crystal & symmetry & system & method & remark & result \\
\hline
a-In–Ga–Zn–O with cation ratio In:Ga:Zn = 4:2:3 & - & nearest metal to an H on metal at an O vacancy holding one H (charge -1; with two electrons trapped on metals) & HSE06 ΔSCF on r²SCAN geometries & not checked against measurements; a learned potential made the glass; most sites may ionize in a larger cell; most sites are probably less stable than at charge +1 & scatter (1σ) of the core-level Zn 2p binding-energy shift (over 5 sites where that is Zn) 0.23 eV \\
perovskite CaTiO3 with 1 Y substituting for Ti and 1 H interstitial per 8 formula units & - & lowest-energy configuration found, zero stress, space group P1 & r²SCAN+rVV10 & not checked against measurements & mean bond length of Ca 2.449 Å; shortest bond of Ca 2.264 Å; effective coordination number of Ca 7.1; largest displacement of Ca from its ideal site 0.45 Å; mean bond length of Ti 1.938 Å; shortest bond of Ti 1.823 Å \\
m-hafnium oxide & - & H_i–F_i, charge 0, atom: O with 1 H at 0.97 Å, 3 Hf at 2.19 to 2.35 Å, 1 F at 2.24 Å and 2 O at 2.50 to 2.68 Å, 1.0 Å from the defect & r²SCAN ΔSCF & such values missed their lab check & core-level O 1s binding-energy shift (relative to the same site in the perfect crystal) 1.92 eV; core-level O 1s binding-energy shift (relative to the mean over O's sites in the perfect crystal) 1.68 eV; initial-state part of the O 1s shift (relative to the same site in the perfect crystal) 1.30 eV; final-state (screening) part of the O 1s shift (relative to the same site in the perfect crystal) 0.62 eV \\
the gas-phase reaction SiBr(CH3)3 → Si(CH2)(CH3)2 + HBr & - & - & transition-state theory on CCSD(T)//PBE0-D3(BJ) with Lindemann falloff & the same calculation in ωB97M-V missed its lab check on main-group rates; the saddle lies below the separated products & log10 of the rate constant in s⁻¹ (300 °C, in 100 Pa of N2) -13.8 \\
amorphous InGaZnO4 of low density (5.53 g/cm³) & - & O atom (bonded to 1 In and 3 Zn; 3.33 Å from the defect) at an O vacancy (charge 0; the missing O was bonded to 1 Ga and 2 Zn; nearest metals Zn at 1.7 Å, Ga at 1.9 Å, Zn at 2.5 Å, Zn at 3.3 Å and Ga at 3.8 Å) & HSE06 on r²SCAN geometries & such values missed their lab check; a learned potential made the glass; it may ionize in a larger cell & quadrupole coupling C_Q of ¹⁷O 2.05 MHz \\
Zn-substituted polar orthorhombic ZrO2 with Zn on 3.12% of cation sites and 1.56% of the O sites vacant to compensate it & - & film orientation (001), 0% biaxial strain, Zr31ZnO63 simulation cell, one quasi-random structure & DFT (PBEsol) & not checked against measurements & mean static permittivity (at fixed strain) 26.4; static permittivity normal to the film (at fixed strain) 28.5; mean optical permittivity 5.46; static permittivity along the long axis a (at fixed strain) 22.3; static permittivity along b (at fixed strain) 28.3; static permittivity along the polar axis c (at fixed strain) 28.5 \\
wurtzite GaN with Ca on 8.33% of the cation sites and Si on 8.33% of the cation sites & - & (0001) film at +2% biaxial strain, one quasi-random Ga40Ca4Si4N48 cell, single domain & r²SCAN+rVV10 & not checked against measurements & piezoelectric constant e33 1.12 C/m²; piezoelectric constant e31 -0.23 C/m²; piezoelectric constant e15 -0.21 C/m²; piezoelectric constant e31,f of a clamped film -0.59 C/m² \\
H-transfer step from adsorbed HCOOH to the W(110) surface, HCOOH* → HCOO* + H* & - & - & harmonic transition-state theory on RPBE//rev-vdW-DF2 & - & log10 of the forward rate constant in s⁻¹ (200 °C) 7.8; log10 of the forward rate constant in s⁻¹ (300 °C) 8.8; log10 of the forward rate constant in s⁻¹ (400 °C) 9.5; log10 of the backward rate constant in s⁻¹ (300 °C, per site at unit coverages) -0.9; log10 of the reaction probability per collision from the gas (300 °C) -2.6 \\
the aqueous cleavage of the Si-Ge bond of SiH2(GeH3)-GeH3 (a cluster model of SiGe) by F⁻ & - & 3 further explicit waters, etchant at 1 mol/L, associative path & B3LYP-D4/C-PCM & this method missed its lab check; ωB97M-V's barriers for Ge and SiGe are far above those from measured etch rates & Gibbs energy rise at 25 °C (between the two points that set ωB97M-V's barrier) 102.0 kJ/mol \\
wurtzite-phase AlN (0001) layer between two grounded Ti-terminated TiN (111) contacts & - & tFE = 10 cation layers, TiN (rock salt) strained to the FE, abrupt interfaces, single domain & spin-polarized r²SCAN+rVV10 on geometries relaxed without spin & the same calculation in HSE06 missed its lab check; sensitive to spin & electron barrier (interface that the polarization points away from) 2.30 eV; electron barrier (interface that the polarization points toward) 2.54 eV; hole barrier (interface that the polarization points away from) 2.64 eV; hole barrier (interface that the polarization points toward) 2.40 eV \\
Si2H6 adsorbed on Si-terminated C54-TiSi2(111) precovered with 8.8 Si per nm² & - & 1.36 nm² cell & RPBE//rev-vdW-DF2 & the same calculation in rev-vdW-DF2 missed its lab check on clean surfaces & adsorption energy (negative if bound) 0.22 eV \\
a-In–Ga–Zn–O with cation ratio In:Ga:Zn = 1:1:2 & - & Zn atom (bonded to 4 O at 1.92 to 2.06 Å), sample 3, generated by quenching, no defect introduced & LAK on r²SCAN geometries & such values missed their lab check; a learned potential made the glass & quadrupole coupling C_Q of ⁶⁷Zn 30.1 MHz \\
adsorbed Ru(PF3) on Ru(0001) with preadsorbed P at 5.9 atoms/nm² & - & lateral cell area: 1.02 nm² & r²SCAN+rVV10//rev-vdW-DF2 & the same calculation in rev-vdW-DF2 missed its lab check on clean surfaces; the surface itself rearranges & formation energy (against Ru(s), HF(g), PH3(g) and H2(g)) -3.07 eV \\
wurtzite gallium nitride & P63mc, hexagonal & Ge_N defect, charge +1, spin 1, about C3v symmetry, nucleus: Ga with 4 N at 1.94 to 1.97 Å, 3.69 Å from the atom with the most spin, mean of 6 alike & HSE06 hybrid DFT & - & quadrupole coupling eQVzz/h of ⁶⁹Ga 8.16 MHz; field-gradient asymmetry η 0.17; net spin on the atom (in its Voronoi cell) -0.001 electrons; net p spin on the atom (in its PAW sphere) -0.001 electrons \\
Si(100)-(2×1) surface made up of H–Si–Si–OH dimers with all OH groups on one side of the row & - & band of the Si-O stretch of O bonded to Hf and Si (mixed with the Hf-O stretch of O bonded to Hf and Si; one mode per cell) at the reacting site after the step O-H* + HfCl4 → O-HfCl3* + HCl, A_cell = 1.2 nm² & r²SCAN+rVV10 & not checked against measurements; this method's intensities are noisy on Si and Ge, and weak ones by twofold or more; the product may have lower forms & infrared intensity (per cell, field normal to the surface) 250 km/mol \\
gaseous RuO2H & - & name: hydridodioxoruthenium & PBE0-D3(BJ)//ωB97X-D3(BJ) & not checked against measurements & vertical ionization energy 10.64 eV; adiabatic ionization energy (the cation is rearranged) 8.78 eV; vertical electron affinity 2.51 eV; adiabatic electron affinity 2.79 eV; anion vertical detachment energy 2.82 eV \\